Computed values

| Compound | Symmetry | Case | Method | Remark | Result |
|---|---|---|---|---|---|
| Pd3Cu5 | Cmmm | neutral Pd vacancy (next to 10 Cu and 2 Pd), 32-atom cell, Cu-rich | HSE06 | doubtful: it includes the strain energy of another functional's geometry | defect formation energy 1.05 eV |
| NiRh2 | Pmmn | - | PBEsol | - | incompressibility 266 GPa |
| GaPdNb | I4mm | - | PBEsol | - | atomic volume 15.2 Å³ per atom |
| LiAlO2 (lithium aluminate) | I41/amd | Hg_Al, substituted fraction x = 1/10 | PBEsol | - | total spin moment ms of the cell 0.999 μ_B; maximum local spin moment 0.223 μ_B |
| Pd6FeW | P4/mmm | Cu_Fe, substituted fraction x = 1/4 | TM | - | near-Fermi-level density of states (DOS, window half-width ≈ 0.4 eV) 0.708 states/eV per atom; spin polarisation in the vicinity of the Fermi level -30.00 %; total spin moment ms of the cell 13.05 μ_B; maximum local spin moment 3.359 μ_B |
| MgCd2 | Fmmm | - | PET-OMat-S (machine-learned potential) | - | atomic volume 22.0 Å³ per atom |
| ZrSc2Mg2 | I4/mmm | (001) facet, 11.0 Å slab | LDA | - | electron work function 3.22 eV |
| Cu7Pt5 | C2/m | neutral V_Pt (site 2 of 3), 36-atom supercell, Pt-rich conditions | r²SCAN | - | defect formation energy 1.53 eV |
| Sc2GaAlN4 | C2/m | (010) surface, 7.7 Å film | PBEsol | - | ionization energy 3.95 eV |
| Ga7InP5As3 | Cm | - | PBEsol | - | incompressibility 76 GPa |
| Zn2HgSe2Te | P3m1 | (11-20) facet, 8.4 Å slab | LDA | - | ionization energy 5.65 eV |
| HfTa3Ge2 | Fmm2 | - | r²SCAN-L | - | near-Fermi-level density of states (DOS, window half-width ≈ 0.4 eV) 0.561 states/eV per atom |
| Hf8C3N2 | C2/m | - | SCAN+rVV10 | - | near-Fermi-level density of states (DOS, window half-width ≈ 0.4 eV) 0.375 states/eV per atom |
| beta1-Cu3Al | Fm-3m | Cd substituting for Al, 25% Cd | HSE06 | doubtful: the k-mesh, or the interpolation on it, may be too coarse | near-Fermi-level density of states (DOS, window half-width ≈ 0.4 eV) 0.247 states/eV per atom |
| Mo2N3 | Cm | (010) surface, 8.5 Å film | HISS | - | electron affinity 4.14 eV |
| InLaCa2Se3S | Pm | - | MS1 | - | atomic volume 28.2 Å³ per atom |
| AgCsO | I4/mmm | - | HSE06 | - | G_VRH 8.62 GPa; E_VRH 22.99 GPa; elastic stiffness constant C11 38.90 GPa; elastic stiffness constant C12 15.60 GPa; elastic stiffness constant C13 14.91 GPa; elastic stiffness constant C33 38.37 GPa |
| Al2WTi3 | P4/mmm | - | PBEsol+DMFT | - | largest local d moment surviving at long times in the paramagnet 0.271 μ_B; largest equal-time local magnetic moment of any d shell 1.675 μ_B |
| BaMg3La2 | P4/mmm | (101) surface, 11.4 Å film | r²SCAN | - | electron work function 2.84 eV |
| AgAuMgSr | R3m | Hf_Sr, substituted fraction x = 1/13 | r²SCAN | - | near-Fermi-level density of states (DOS, window half-width ≈ 0.4 eV) 0.448 states/eV per atom |
| Au4Nb | - | (0001) thin film, ~12 Å thick ({111} of the parent cubic lattice) | HSE06 | - | near-Fermi-level density of states (DOS, window half-width ≈ 0.2 eV) 0.372 states/eV per atom |
| CaTlI3 | P21/m | sheet, 2 layers | vdW-DF-cx | - | theoretical E_gap 3.19 eV |
| PtNiCu2Al6 | Cm | (010) surface, 8.3 Å film | r²SCAN | - | specific surface energy 1.45 J/m² |
| Al3Co5Fe4 | Imm2 | - | HSE06 | doubtful | atomic volume 11.9 Å³ per atom |
| Zn3MgSe3Te | P3m1 | (11-20) facet, 6.2 Å slab | HSE06 | - | theoretical direct gap Eg,dir 3.023 eV |
| VPtSe4 | C2/m | sheet, 2 layers | PBEsol+DMFT | - | largest local d moment surviving at long times in the paramagnet 1.106 μ_B; largest equal-time local magnetic moment of any d shell 2.005 μ_B; mass enhancement m*/m 2.905 |
| SnCa3Sr3S8 | R-3m | Sc_Ca, substituted fraction x = 1/6 | HSE06 | - | theoretical width of the largest electronic gap close to EF 1.534 eV; theoretical HOMO-LUMO gap 0.000 eV |
| Ti3Al (trititanium aluminide) | Pmmn | (001) facet, 10.1 Å slab | PBEsol | - | near-Fermi-level density of states (DOS, window half-width ≈ 0.2 eV) 1.211 states/eV per atom |
| Ti8CN4 | P-4m2 | W_Ti (site 1 of 4), substituted fraction x = 1/16 | r²SCAN | - | lattice constant a 4.206 Å; lattice parameter c 8.568 Å; average distance from the impurity site to the 4 nearest atoms 2.132 Å; atomic volume change ΔΩ/Ω0 -0.209 % |
| Sn3CoMn2 | Cmmm | Ge_Sn (site 2 of 2), substituted fraction x = 1/18 | PBEsol+DMFT | - | largest local d moment surviving at long times in the paramagnet 2.414 μ_B; largest equal-time local magnetic moment of any d shell 2.862 μ_B |
| Zn3Hg4MgS8 | P3m1 | neutral Zn_Hg (site 2 of 4), cell size N_atoms = 48 | DD-RSH-CAM | - | theoretical width of the largest electronic gap close to EF 1.833 eV; theoretical HOMO-LUMO gap 1.833 eV |
| InV4C2As | P-6m2 | (11-20) facet, 6.0 Å slab | HSE06 | doubtful: it includes the strain energy of another functional's geometry | specific surface energy 2.36 J/m² |